First-principles data

| Compound | System | Functional | Remark | Result |
|---|---|---|---|---|
| Si4O5N2/Si(001) | Si dangling bond (backed by three Si, a centre of the Pb family) with added SH near the interface, in the silicon, 0.9 Å away from interface 1 | HSE06 | one site in one model; the site was built around H, so may be tight; a lower structure may be missing; the passivant also bonds to other atoms; not checked against measurements | dissociation energy into the defect plus a free SH radical (positive if bound), charge +1 conserved -0.25 eV |
| near-interface O vacancy with added SH, for a-SiO2 on a-InGaZnO4 | 0.8 Å into the a-InGaZnO4 from interface 1 | HISS | one site in one model; a lower structure may be missing; the passivant doesn't stay bonded at the defect; includes a wider rearrangement of the stack; an unsure charge correction; not checked against measurements | binding energy relative to an isolated SH radical (positive if bound) with the Fermi level at the valence band maximum of amorphous InGaZnO4 11.20 eV; energy required to remove the bound SH as a free radical with the electron chemical potential at mid-gap of amorphous InGaZnO4 4.21 eV |
| As dangling bond (backed by two Ga) with added SH near the interface of Al2O3 on As-terminated GaAs(001) | d = 0.7 Å into GaAs, interface 1: upper As-term. GaAs(001)/Al2O3 | HSE06 | one site in one model; the site was built around H, so may be tight; a lower structure may be missing; the passivant doesn't stay bonded at the defect; the defect moves or rebonds away from this site; not checked against measurements | dissociation energy into the defect plus a free SH radical (positive if bound), charge 0 conserved 2.54 eV; binding energy relative to the gas-phase SH radical (positive when bound), Fermi energy at the VBM of GaAs 1.48 eV; binding energy relative to an isolated SH radical (positive if bound), E_F at the middle of the GaAs gap 2.11 eV; binding energy (positive if bound) relative to a free SH radical, Fermi level at the CBM of GaAs 1.96 eV |
| a Si dangling bond (backed by three Si) with added SH near the interface of SiO2 on Si0.75Ge0.25(001) strained to Si | 0.8 Å into the Si0.75Ge0.25 from interface 2 | r2SCAN | one site in one model; the site was built around H, so may be tight; a lower structure may be missing; its depth differs with its charge; not checked against measurements | dissociation energy into the defect plus a free SH radical (positive if bound), charge 0 conserved 2.47 eV; binding energy relative to the gas-phase SH radical (positive when bound), Fermi energy at the VBM of Si0.75Ge0.25 2.47 eV; binding energy relative to an isolated SH radical (positive if bound), E_F at the middle of the Si0.75Ge0.25 gap 2.47 eV; binding energy (positive if bound) relative to a free SH radical, Fermi level at the CBM of Si0.75Ge0.25 2.34 eV |